Ge1 O8 Si2 Sn1 (P2/m) was studied in rigid-ion Morse (force field) (remark: without LO-TO splitting), where its top optical phonon equals 970 cm⁻¹.